Computed values

Within HSE06 on r2SCAN geometries, a Zn atom (bonded to 4 O at 1.88 to 2.36 Å) in low-density amorphous InGaZnO4 (5.24 g/cm³) (undefected host, quenched structure no. 3) (remark: such values missed their lab check; a learned potential made the glass) is found to have a ⁶⁷Zn C_Q of 33.7 MHz.